compound, functional, remark, refractive index at a wavelength of 1550 nm
"glassy S-As-Ge (15 at.% As and 6 at.% Ge, balance S)", r2SCAN with HSE06's shift, a learned potential made the glass, 2.188